Simulation summary

When an O atom (bonded to 1 In, 1 Ga and 2 Zn; to 1 Ga and 2 Zn without the defect; 3.09 Å from the defect) at an O vacancy holding one H (charge +1; as H on metal; the missing O was bonded to 1 In and 2 Zn; nearest metals Zn at 1.8 Å, In at 2.0 Å, Zn at 2.8 Å, Zn at 2.9 Å and Zn at 3.0 Å) in a-InGaZnO (In:Ga:Zn = 1:1:2) is calculated with LAK on r2SCAN geometries (remark: such values missed their lab check; a learned potential made the glass), the quadrupole coupling C_Q of ¹⁷O is 2.75 MHz.
We ran r2SCAN on HSE06 geometries on the (C_{Si}–Va_{Si}) defect complex in silicon (charge +1, spin 1/2, about C3v symmetry, nucleus: Si with 3 Si at 2.34 to 2.37 Å, 4.34 Å from the atom with the most spin, mean of 3 alike) (remark: sensitive to the k-mesh) and found that its net spin on the atom (in its Voronoi cell) is 0.011 electrons.
We ran ωB97M-V//ωB97X-D3(BJ) on the gas-phase dissociation AlH2(SMe)⁺ → AlH(SMe)⁺ + H (remark: not checked against measurements) and found that its dissociation energy at 0 K is 1.41 eV.
We ran r²SCAN on bcc Mo(211) roughened by 0.25 monolayer of its own atoms on random lattice sites (mean of 2 realizations, slab cross-section 146 Å²) (remark: not checked against measurements) and found that its fraction of reflected electrons that keep their in-plane wavevector is 0.42 and its fraction of electrons reflected into another band is 0.41.
We ran PBEsol ΔSCF on r2SCAN+rVV10 geometries on a surface O atom (bonded to H and Zn, and to C of the adsorbate; donating an H bond to O; 0.6 Å above the adsorbate-free surface's top heavy atom) beside intact adsorbed acetic acid on hydroxylated wurtzite ZnO(0001) (5.6 bridging OH/nm²) (areal coverage of 0.92 per square nanometer) (remark: the slab has an unscreened polarization field; the slab's own field lowers the top's lines by roughly 0.2 eV against the substrate's; at best metastable, as a reacted form is lower; a bond of the surface opens) and found that its core-level O 1s binding energy (from the vacuum level of the adsorbate-free surface, calibrated to one measured line) is 535.15 eV and its core-level O 1s binding-energy shift (relative to the substrate's own line) is 1.63 eV.
When gallium-doped wurtzite Zn0.67Mg0.33O (12.5% of the cation sites) with 6.25% compensating cation vacancies (σ = 0, monodomain, single SQS configuration, Zn23Mg16Ga6O48) is calculated with r²SCAN (remark: not checked against measurements), the piezoelectric constant e33 is 1.66 C/m², the piezoelectric constant e31 is -0.63 C/m², the piezoelectric constant e15 is -0.40 C/m² and the piezoelectric constant e31,f of a clamped film is -1.70 C/m².
We ran r2SCAN+rVV10 on one Ir atom on free-standing monolayer 1T-HfSe2 with one Se vacancy in the upper face (at the transition state for passing through) and found that its height above the sheet's mid-plane is 0.18 Å, its Bader charge of Ir is -0.95 e, its Hirshfeld moment of Ir is 0.57 μB, its net spin moment is 1 μB, its shortest Ir-Hf distance is 2.48 Å and its shortest Ir-Se distance is 2.59 Å.
When cleavage of the Hf(NH3)–F bond in gas-phase HfF(NH3) is calculated with PBE0-D3(BJ)//ωB97X-D3(BJ) (remark: not checked against measurements), the bond dissociation energy at 0 K is 7.03 eV.
When an isolated CO molecule on unsupported graphene with a V_6 pore (one hexagon removed) terminated by 6 H atoms, one per edge atom is calculated with transition-state theory on HSE06-D3(BJ) on r2SCAN+rVV10 geometries (remark: not checked against measurements; rough, by a factor of ten or more; no tunnelling), the log10 of the rate of crossing the barrier through the sheet in s⁻¹ (per opening, from the gas at 1 bar, 25 °C) is -26.7 and the log10 of the rate of crossing the barrier through the sheet in s⁻¹ (per opening, from the gas at 1 bar, 400 °C) is -9.1.
When a free-standing (100) film of 6 cation layers cut from monoclinic (P21/c) ZrO2 (with 2 × (O replaced by NH) on each face per 28 Å² cell) is calculated with r2SCAN+rVV10 (remark: not checked against measurements), the mean bond length of NH2 bound to 2 cations (at the surface) is 2.28 Å, the mean Bader charge of NH2 bound to 2 cations (at the surface) is -0.62 e, the mean bond length of O bound to 2 cations (at the surface) is 2.01 Å, the mean Bader charge of O bound to 2 cations (at the surface) is -1.28 e, the mean bond length of O bound to 4 cations (at the surface) is 2.23 Å and the mean Bader charge of O bound to 4 cations (at the surface) is -1.39 e.
We ran scalar-relativistic r2SCAN on an isolated neutral He–Bi atom pair (lowest-energy state found, ratio of the interatomic potential to the unscreened nuclear repulsion) (remark: not checked against measurements; lacks spin-orbit coupling, which matters here) and found that its screening function (3.25 Å apart) is 6.26e-05.
We ran RPBE on a regular Si-O bond near the interface of SiO2 on Si(001) (0.7 Å into the amorphous SiO2 from interface 1, total charge 0, reaction: among the atoms of Si-O + H2O, a step that breaks O-H and forms Si-O and O-H) (remark: one path at one site in one model; the reactants have a lower arrangement; not checked against measurements) and found that its reaction energy (final less initial state) is 0.54 eV.
When niobium pentachloride in C2/m, no. 12 is calculated with RPBE//rev-vdW-DF2 (remark: not checked against measurements; has imaginary modes), the harmonic free energy of formation at 200 °C (from solid Nb and Cl2 gas at 1 bar) is -0.883 eV/atom, the harmonic free energy of formation at 300 °C (from solid Nb and Cl2 gas at 1 bar) is -0.821 eV/atom and the harmonic free energy of formation at 400 °C (from solid Nb and Cl2 gas at 1 bar) is -0.759 eV/atom.
When an excess Al atom in non-crystalline Si4O5N2 (averaged over the lowest-energy site in each cell) is calculated with HSE06 on r2SCAN geometries (remark: not checked against measurements; a learned potential made the glass; charge or spin leaves the guest in some cells), the transition level above valence band (+1/0) is 3.12 eV.
When an O atom (bonded to 1 In, 1 Ga and 1 Zn; 3.31 Å from the defect) at an O vacancy holding one H (charge +1; as H on metal; the missing O was bonded to 2 In and 1 Ga; nearest metals Ga at 1.9 Å, In at 2.4 Å, In at 2.9 Å, Zn at 3.3 Å and Zn at 4.0 Å) in amorphous InGaZnO4 with a low mass density of 4.75 g cm⁻³ is calculated with r²SCAN (remark: such values missed their lab check; a learned potential made the glass), the quadrupole coupling C_Q of ¹⁷O is 5.75 MHz and the field-gradient asymmetry η is 0.82.
When the reaction H* + H* → H2(g) (recombinative desorption) at two bonded surface atoms (Ga-H and As-H) on otherwise clean Al0.5Ga0.5As(110) surface (periodic surface cell, 1.36 nm²) is calculated with RPBE//r2SCAN+rVV10 (remark: not checked against measurements; one random arrangement of the alloy), the reaction energy (to the separated products) is -0.19 eV, the reaction energy (to the adsorbed products, before desorption) is -0.11 eV and the desorption energy of the gaseous product is -0.08 eV.
We ran optB88-vdW//rev-vdW-DF2 on the splitting of adsorbed Ta(CH3)2Cl2 into adsorbed Ta(CH3)2Cl and one chlorine adatom on the nitrogen-terminated (10-11) plane of epsilon-phase TaN (remark: this method puts whole depositions too far uphill) and found that its reaction energy (each species adsorbed separately) is -0.80 eV.
We ran PBEsol on rescaled r2SCAN geometries on H trapped at a vacancy of C in tungsten carbide in P-6m2, no. 187 (remark: not checked against measurements) and found that its log10 of the vacancies per host atom needed to trap half of the H (100 °C) is -8.0, its log10 of the vacancies per host atom needed to trap half of the H (400 °C) is -4.8 and its log10 of the vacancies per host atom needed to trap half of the H (800 °C) is -3.3.
We ran TASK on r2SCAN+rVV10 geometries on a short-circuited Mo(110)/Hf0.5Zr0.5O2(001)/Mo(110) capacitor with a polar Pca2_1 film (8 cation planes thick, ordered alloy, bcc Mo strained to fit the film, abrupt single-domain model, polarization counted from cubic fluorite, with 1/2 O removed and 1/2 F added for each outermost cation at its top interface, polarized away from the top interface) (remark: the same calculation in HSE06 missed its lab check) and found that its electron barrier (interface that the polarization points away from) is 1.85 eV, its electron barrier (interface that the polarization points toward) is 1.75 eV, its hole barrier (interface that the polarization points away from) is 3.49 eV and its hole barrier (interface that the polarization points toward) is 3.59 eV.
We ran rev-vdW-DF2//r2SCAN+rVV10 on the reaction N-H* + SiMe3(NC4H8) → N-SiMe3* + pyrrolidine (first ligand exchange) on β-Si3N4(0001) with mixed NH2 (6.0 per nm²) and NH (6.0 per nm²) termination (periodic surface cell, 1.50 nm²) (remark: not checked against measurements) and found that its adsorption energy before reaction (negative if bound) is -0.56 eV, its reaction energy (from the separated reactants to the separated products) is -0.24 eV, its reaction energy (from the separated reactants to the adsorbed products, before desorption) is -0.59 eV and its desorption energy of the gaseous product is 0.35 eV.
When an isolated neutral N–Cr atom pair (head-on impact, CM-frame energies, lowest electronic state obtained) is calculated with scalar-relativistic CCSD(T) (remark: not checked against measurements), the distance of closest approach (at 1000 eV) is 0.3501 Å and the distance of closest approach (at 3000 eV) is 0.2166 Å.
We ran PBE0-D3(BJ) on the gas-phase reaction Te(OEt)2 → Te(OEt) + OEt (remark: not checked against measurements) and found that its bond dissociation enthalpy at 298 K is 220.5 kJ/mol and its reaction entropy at 298 K and 1 bar is 201 J/(mol K).
We ran r²SCAN on the Σ3 (110)/(114)[1-10] asymmetric tilt grain boundary in L12 Al3Sc (remark: a lower structure may exist) and found that its shortest Al-Al distance is 2.71 Å, its shortest Al-Sc distance is 2.78 Å and its shortest Sc-Sc distance is 2.96 Å.
When the etch step (*Ge)2(*GeH)GeH + HF(g) + NH3(g) → (*Ge)2(*GeH)GeF + H2(g) + NH3(g) (HF replacing H, with NH3 as the proton's relay) on hydrogen-passivated Ge(100)-2×1 surface with one hydrogen atom on each dimer atom (supercell cross-section 1.28 nm²) is calculated with transition-state theory on HSE06-D3(BJ)//r2SCAN+rVV10 with a CCSD(T) cluster correction (remark: r2SCAN+rVV10 missed its lab check on barriers), the log10 of the rate constant of crossing the barrier in s⁻¹ (from the adsorbed state, 25 °C) is -12.6, the log10 of the rate constant of crossing the barrier in s⁻¹ (from the adsorbed state, 250 °C) is -1.7 and the log10 of the rate constant of crossing the barrier in s⁻¹ (from the adsorbed state, 600 °C) is 4.2.